r2SCAN run on CuMg2V2O8 in P21/c finished: root-mean-square displacement of Cu along one axis at 0 K = 0.041 Å, root-mean-square displacement of Mg along one axis at 0 K = 0.051 Å, root-mean-square displacement of V along one axis at 0 K = 0.037 Å, root-mean-square displacement of O along one axis at 0 K = 0.056 Å
r2SCAN+rVV10 run on ScPSe4 in C2/m finished: root-mean-square displacement of Sc along one axis at 0 K = 0.050 Å, root-mean-square displacement of P along one axis at 0 K = 0.049 Å, root-mean-square displacement of Se along one axis at 0 K = 0.048 Å
r2SCAN run on YCo4B in P6/mmm finished: root-mean-square displacement of Y along one axis at 0 K = 0.039 Å, root-mean-square displacement of Co along one axis at 0 K = 0.040 Å, root-mean-square displacement of B along one axis at 0 K = 0.058 Å
r2SCAN+U run on ZnCo2SbO6 in P1 finished: root-mean-square displacement of Zn along one axis at 0 K = 0.043 Å, root-mean-square displacement of Co along one axis at 0 K = 0.039 Å, root-mean-square displacement of Sb along one axis at 0 K = 0.030 Å, root-mean-square displacement of O along one axis at 0 K = 0.054 Å
r2SCAN+rVV10 run on WTeSe in P-6m2 finished: root-mean-square displacement of W along one axis at 0 K = 0.029 Å, root-mean-square displacement of Te along one axis at 0 K = 0.033 Å, root-mean-square displacement of Se along one axis at 0 K = 0.037 Å
r2SCAN run on HoRe2 in P63/mmc finished: root-mean-square displacement of Ho along one axis at 0 K = 0.030 Å, root-mean-square displacement of Re along one axis at 0 K = 0.028 Å
r2SCAN+U run on K2Ni2(SO4)3 in P213 finished: root-mean-square displacement of K along one axis at 0 K = 0.066 Å, root-mean-square displacement of Ni along one axis at 0 K = 0.042 Å, root-mean-square displacement of S along one axis at 0 K = 0.041 Å, root-mean-square displacement of O along one axis at 0 K = 0.067 Å
r2SCAN+U run on MnSnTeO6 in P321 finished: root-mean-square displacement of Mn along one axis at 0 K = 0.043 Å, root-mean-square displacement of Sn along one axis at 0 K = 0.030 Å, root-mean-square displacement of Te along one axis at 0 K = 0.028 Å, root-mean-square displacement of O along one axis at 0 K = 0.054 Å
r2SCAN run on half-Heusler titanium cobalt antimonide in F-43m finished: root-mean-square displacement of Ti along one axis at 0 K = 0.040 Å, root-mean-square displacement of Co along one axis at 0 K = 0.037 Å, root-mean-square displacement of Sb along one axis at 0 K = 0.031 Å
r2SCAN run on Ba2CrN3 in P-1 finished: root-mean-square displacement of Ba along one axis at 0 K = 0.038 Å, root-mean-square displacement of Cr along one axis at 0 K = 0.037 Å, root-mean-square displacement of N along one axis at 0 K = 0.062 Å
r2SCAN+U run on Fe2F5·2H2O in C2/c finished: root-mean-square displacement of Fe along one axis at 0 K = 0.043 Å, root-mean-square displacement of O along one axis at 0 K = 0.079 Å, root-mean-square displacement of H along one axis at 0 K = 0.153 Å, root-mean-square displacement of F along one axis at 0 K = 0.068 Å
r2SCAN run on NaZnHP2O7 in P-1 finished: root-mean-square displacement of Na along one axis at 0 K = 0.074 Å, root-mean-square displacement of Zn along one axis at 0 K = 0.044 Å, root-mean-square displacement of H along one axis at 0 K = 0.121 Å, root-mean-square displacement of P along one axis at 0 K = 0.041 Å, root-mean-square displacement of O along one axis at 0 K = 0.059 Å
r2SCAN run on BaTh(PO4)2 in C2/c finished: root-mean-square displacement of Ba along one axis at 0 K = 0.043 Å, root-mean-square displacement of Th along one axis at 0 K = 0.030 Å, root-mean-square displacement of P along one axis at 0 K = 0.041 Å, root-mean-square displacement of O along one axis at 0 K = 0.060 Å
r2SCAN+rVV10 run on vanadium pentoxide (V2O5) in Pnma finished: root-mean-square displacement of V along one axis at 0 K = 0.041 Å, root-mean-square displacement of O along one axis at 0 K = 0.063 Å
r2SCAN run on lithium dysprosium tetraphosphate (LiDyP4O12) in C2/c finished: root-mean-square displacement of Li along one axis at 0 K = 0.083 Å, root-mean-square displacement of Dy along one axis at 0 K = 0.032 Å, root-mean-square displacement of P along one axis at 0 K = 0.041 Å, root-mean-square displacement of O along one axis at 0 K = 0.059 Å
r2SCAN run on Ba2ZnIrO6 in Fm-3m finished: root-mean-square displacement of Ba along one axis at 0 K = 0.035 Å, root-mean-square displacement of Zn along one axis at 0 K = 0.042 Å, root-mean-square displacement of Ir along one axis at 0 K = 0.025 Å, root-mean-square displacement of O along one axis at 0 K = 0.059 Å
r2SCAN run on Mg3Ta2Al18 in Fd-3m finished: root-mean-square displacement of Mg along one axis at 0 K = 0.067 Å, root-mean-square displacement of Ta along one axis at 0 K = 0.026 Å, root-mean-square displacement of Al along one axis at 0 K = 0.055 Å
r2SCAN run on TaPd5Cu2 in I4/mmm finished: root-mean-square displacement of Ta along one axis at 0 K = 0.031 Å, root-mean-square displacement of Pd along one axis at 0 K = 0.035 Å, root-mean-square displacement of Cu along one axis at 0 K = 0.043 Å
r2SCAN+U run on Fe3F8·2H2O in P-1 finished: root-mean-square displacement of Fe along one axis at 0 K = 0.042 Å, root-mean-square displacement of O along one axis at 0 K = 0.077 Å, root-mean-square displacement of H along one axis at 0 K = 0.149 Å, root-mean-square displacement of F along one axis at 0 K = 0.067 Å
r2SCAN run on Cu8O7 in Cm finished: root-mean-square displacement of Cu along one axis at 0 K = 0.044 Å, root-mean-square displacement of O along one axis at 0 K = 0.056 Å
r2SCAN run on BaGeTeO6 in P-6c2 finished: root-mean-square displacement of Ba along one axis at 0 K = 0.037 Å, root-mean-square displacement of Ge along one axis at 0 K = 0.035 Å, root-mean-square displacement of Te along one axis at 0 K = 0.030 Å, root-mean-square displacement of O along one axis at 0 K = 0.055 Å
r2SCAN run on half-Heusler TiRhSb finished: root-mean-square displacement of Ti along one axis at 0 K = 0.041 Å, root-mean-square displacement of Rh along one axis at 0 K = 0.034 Å, root-mean-square displacement of Sb along one axis at 0 K = 0.032 Å
r2SCAN+U run on triclinic NaTiSi2O6 finished: root-mean-square displacement of Na along one axis at 0 K = 0.066 Å, root-mean-square displacement of Ti along one axis at 0 K = 0.039 Å, root-mean-square displacement of Si along one axis at 0 K = 0.040 Å, root-mean-square displacement of O along one axis at 0 K = 0.056 Å
r2SCAN+rVV10 run on Ba4SnTe5 in I4 finished: root-mean-square displacement of Ba along one axis at 0 K = 0.042 Å, root-mean-square displacement of Sn along one axis at 0 K = 0.053 Å, root-mean-square displacement of Te along one axis at 0 K = 0.044 Å